{"compound": "orthorhombic KVO3", "space_group": "No. 57", "system": "H_i defect", "method": "r2SCAN, against HSE06's band edges", "formation energy of interstitial H⁺ at the valence-band top, from H2 gas [eV]": -2.23}
{"compound": "Ga2Ge2O7", "space_group": "P-1", "system": "interstitial H", "method": "r2SCAN, against HSE06's band edges", "formation energy of interstitial H⁺ at the valence-band top, from H2 gas [eV]": -2.10}
{"compound": "triclinic InGa3O6", "space_group": "No. 2", "system": "H_i defect", "method": "r2SCAN, against HSE06's band edges", "formation energy of interstitial H⁺ at the valence-band top, from H2 gas [eV]": -2.24}
{"compound": "orthorhombic Ge3SiO8", "space_group": "No. 65", "system": "H_i defect", "method": "r2SCAN, against HSE06's band edges", "formation energy of interstitial H⁺ at the valence-band top, from H2 gas [eV]": -1.34}
{"compound": "alpha-HfMo2O8", "system": "H_i defect", "method": "r2SCAN+rVV10, against HSE06's band edges", "formation energy of interstitial H⁺ at the valence-band top, from H2 gas [eV]": -2.56}